Simulation summary

When a Ga–Co defect pair (Ga_{Si}–Co_{i}) in c-Si (charge 0, spin 1, about C3v symmetry, nucleus: Si with 4 Si at 2.35 to 2.36 Å, 4.55 Å from the atom with the most spin, mean of 3 alike) is calculated with r²SCAN on HSE06 geometries, the N↑ − N↓ in the atom's Voronoi cell is 0.008 electrons.
We ran PBEsol on HSE06 geometries on a Ti substitutional on Ga in zincblende GaP (F-43m) (charge 0, spin 1/2, about D2 symmetry, nucleus: Ga with 4 P at 2.36 to 2.37 Å, 3.88 Å from the atom with the most spin, mean of 4 alike) (remark: another electronic state than HSE06's) and found that its N↑ − N↓ in the atom's Voronoi cell is 0.010 electrons.
When a Ta–N defect pair (Ta_{Hf}–N_{i}) in m-HfO2 (charge +1, spin 1/2, about C1 symmetry, nucleus: Ta with 7 O at 2.00 to 2.27 Å and 1 N at 2.10 Å, part of the defect, 2.1 Å from the atom with the most spin) is calculated with HSE06 hybrid DFT (remark: this charge is never the stable one), the N↑ − N↓ in the atom's Voronoi cell is -0.019 electrons, the local s-channel spin population (PAW-sphere projection) is -0.011 electrons and the atomic d spin population ρd (PAW sphere) is -0.022 electrons.
When Mg on Si's site next to Si on C's site in 4H-SiC (P63mc) (4H polytype, charge +1, spin 1/2, on the hexagonal site of Si and the quasi-cubic site of C, about Cs symmetry, nucleus: Si with 3 C at 1.86 to 1.89 Å and 1 Si at 2.47 Å, 2.47 Å from the atom with the most spin, mean of 2 alike) is calculated with r²SCAN on HSE06 geometries (remark: this charge is never the stable one), the N↑ − N↓ in the atom's Voronoi cell is 0.157 electrons.
We ran r²SCAN on HSE06 geometries on a C–Mg defect pair (C_{O}–Mg_{Hf}) in ordered Hf0.5Zr0.5O2 (Pc) (polar orthorhombic phase, Hf and Zr in alternate (001) planes, charge +1, spin 1/2, on the O site with 2 Hf and 1 Zr at a mean 2.11 Å, about C1 symmetry, nucleus: C with 2 O at 1.38 to 1.41 Å, 1 Mg at 2.23 Å and 1 Hf at 2.26 Å, part of the defect and with the most spin) (remark: this charge is never the stable one) and found that its N↑ − N↓ in the atom's Voronoi cell is 0.561 electrons.
We ran DD-PBE0 on HSE06 geometries on a N–Ta defect pair (N_{O}–Ta_{Zr}) in m-ZrO2 (charge -1, spin 1/2, on the O site with 4 Zr at a mean 2.21 Å, about C1 symmetry, nucleus: Zr with 6 O at 2.08 to 2.29 Å and 1 N at 2.12 Å, 3.93 Å from the atom with the most spin) and found that its N↑ − N↓ in the atom's Voronoi cell is 0.027 electrons.